{"formula": "gas-phase reaction WCl5 + cyclo[CH2SiH2CH2SiH2] → W(CH2SiH2CH2SiH2Cl)Cl4", "case": "second reactant: a molecular model of a carbosilane ring of two Si; surface modeled: a low-k organosilicate", "xc": "ωB97X-D3(BJ)", "W-Cl distance (reacting bond in the first reactant) [Å]": 2.30, "W-Cl Mayer bond order (reacting bond in the first reactant)": 1.10, "Hirshfeld charge on the W in the first reactant [e]": 0.51, "Si-C distance (reacting bond in the second reactant) [Å]": 1.89, "Si-C Mayer bond order (reacting bond in the second reactant)": 1.03, "Hirshfeld charge on the Si at the reaction site in the second reactant [e]": 0.34}